First-principles data

1. galena (lead monosulfide) [Fm-3m], interstitial tantalum atom: DD-RSH-CAM + a hydrogenic model with r2SCAN's band mass (remark: a lower state may be missing; spin-orbit coupling matters here, and is left out; less sure for a partly filled d or f shell; an unsure finite-size correction; this method missed its lab check) transition level above valence band (+5/+4) 0.56 eV, transition level below conduction band (+5/+4) 0.03 eV
2. one N atom replacing one O atom in amorphous In-Ga-Zn oxide (In:Ga:Zn atomic ratio 5:1:3), parent site O, CN = 3: Zn (1.99 Å), In (2.05 Å), In (2.09 Å): r²SCAN (remark: a learned potential made the glass; not checked against measurements, and a related check on crystals missed; one site in one model; in a larger cell the conduction band may take its electrons) transition level above valence band (+1/-1) 0.73 eV
3. amorphous Ga₂O₃, Ga atom (neighbours O at 1.86, 1.88, 1.89, 1.93 and 2.06 Å; nearest metal Ga at 2.88 Å), no defects, quench #2: r²SCAN (remark: not checked against measurements; a learned potential made the glass) initial-state Ga 1s binding-energy shift (relative to its element's mean in the defect-free film) -0.19 eV
4. amorphous 1:1:4 indium-gallium-zinc oxide, Zn atom (bonded to 4 O; to 5 O without the defect; 2.49 Å from the defect) at an O vacancy holding one H (charge +1; as H on metal; the missing O was bonded to 1 Ga and 3 Zn; nearest metals Ga at 1.7 Å, Zn at 1.9 Å, Zn at 2.5 Å, Zn at 2.6 Å and Zn at 3.2 Å): HSE06 on r2SCAN geometries (remark: such values missed their lab check; a learned potential made the glass; includes a lasting rearrangement of the glass) quadrupole coupling C_Q of ⁶⁷Zn 24.4 MHz
5. reaction Ru(Me-amd)* + O* → Ru(CH3NC(CH2)NCH3)* + OH* on Ru(10-11), Me-amd: N,N'-dimethylacetamidinate: optB88-vdW//rev-vdW-DF2 (remark: the same calculation in rev-vdW-DF2 missed its lab check; the barrier may be too low, as DFT didn't follow the whole path) activation barrier from the separately adsorbed reactants 0.98 eV
6. α-aluminum(III) oxide, fluorine-for-oxygen substitution, charge 0, spin 1/2, about C2 symmetry, nucleus: O with 4 Al at 1.87 to 1.99 Å, 1.89 Å from the atom with the most spin, mean of 2 alike: r2SCAN on HSE06 geometries (remark: this charge is never the stable one) quadrupole coupling eQVzz/h of ¹⁷O 2.69 MHz, net spin on the atom (in its Voronoi cell) 0.022 electrons
7. bare C54-TiSi2(001) versus methylated amorphous SiO2 (a model of SiOCH), with 2.8 Si-CH3 and 1.4 OH per nm², initial uptake of tricarbonyl(trimethylenemethane)ruthenium after the inhibitor bis(dimethylamino)dimethylsilane (100 Pa; a layer with a one-molecule gap in each cell wherever it stays, which leaves SiOCH with none), gas-phase precursor at a pressure of 10 Pa: transition-state theory on r2SCAN+rVV10 (no better than guessing on published processes) (remark: this method missed its lab check on sticking probabilities; first steps on ideal surfaces, not a film's selectivity; one patch of a glass that a learned potential made; the limits are for a further step that takes 1 s or no time; the slab has a lower form; the slab may have a lower form; this approach missed its lab check on selectivity; uptake on SiOCH may be too low; uptake on TiSi2(001) may be too high) lower limit of log10 of the uptake rate on TiSi2(001) over that on SiOCH (250 °C) 9.7, lower limit of log10 of the uptake rate on TiSi2(001) over that on SiOCH (350 °C) 8.9, upper limit of log10 of the uptake rate on TiSi2(001) over that on SiOCH (250 °C) 11.1, upper limit of log10 of the uptake rate on TiSi2(001) over that on SiOCH (350 °C) 12.2
8. Pt₂Ga₃ [P-3m1], r²SCAN geometry: LAK ballistic conductance per area (across the (0001) plane) 0.322 ×10¹⁵ S/m², ballistic conductance per area (across the (10-10) plane) 0.490 ×10¹⁵ S/m², ballistic conductance per area (across the (11-20) plane) 0.484 ×10¹⁵ S/m², ballistic conductance per area (across the (10-11) plane) 0.451 ×10¹⁵ S/m²